When a Ga atom (bonded to 4 O; 3.74 Å from the defect) at an O vacancy (charge 0; the missing O was bonded to 1 Ga and 3 Zn; nearest metals Ga at 1.5 Å, Zn at 1.5 Å, Zn at 2.6 Å, Zn at 2.7 Å and Ga at 3.6 Å) in amorphous InGaZnO4 is calculated with r2SCAN (remark: such values missed their lab check; a learned potential made the glass), the quadrupole coupling C_Q of ⁷¹Ga is 15.2 MHz and the field-gradient asymmetry η is 0.87.